Calculated properties

Compound & Case & Theory & Remark & Result \\
\hline
non-crystalline Ga-Zn oxide of metal composition Ga:Zn = 2:1 & O atom (bonded to 2 Ga and 1 Zn at 1.85 to 1.87 Å), quenched sample no. 2, free of defects & LAK on r2SCAN geometries & such values missed their lab check; a learned potential made the glass & oxygen-17 quadrupolar coupling C_Q 4.61 MHz \\
M-phase (P21/c) ZrO2 (101) film with 7 layers of metal ions and vacuum on both sides & clean slab & one-shot HSE06 on r2SCAN+rVV10 orbitals and geometries & not checked against measurements; the k-mesh can miss a band edge & E_ea relative to the bulk conduction-band edge (mean of both sides) 1.65 eV \\
TiN(100) (clean surface) & reaction Mo(NMe2)4 → C8H23MoN4* + H* (by C-H scission, on the surface's metal atoms; Mo(NMe2)4 = tetrakis(dimethylamido)molybdenum) at a full inhibitor layer of butanethiol (bound by BuSH → C4H9S* + ½ H2; 5.6 per nm²), less one molecule per cell,, 1.78 nm² periodic slab, gas held at 10 Pa & transition-state theory on r2SCAN+rVV10 & not checked against measurements; from a constrained structure, not a true saddle; its electronic state is in doubt; the final products' energy is unknown; the inhibitors move aside, over an unknown barrier; the reference layer relaxed to a lower form; with estimated vibrations & common logarithm of the net per-site reaction rate in s⁻¹ at 150 °C, competition from other reactions ignored -44.2; common logarithm of the net per-site reaction rate in s⁻¹ at 250 °C, competition from other reactions ignored -37.1; common logarithm of the net per-site reaction rate in s⁻¹ at 350 °C, competition from other reactions ignored -32.2 \\
complex formation in water (SO3²⁻ + [Al(H2O)6]³⁺ ⇌ [Al(HSO3)(OH)(H2O)4]⁺ + H2O) & ligand, in any protonation state: sulfite & DLPNO-CCSD(T)/CBS//B3LYP-D4 plus ωB97M-V/SMD solvation with no outer waters & the same calculation in ωB97M-V/SMD missed its lab check; the method's mean absolute error on like measurements is 9.5 log units & base-10 logarithm of the binding constant K at 25 °C 25.3 \\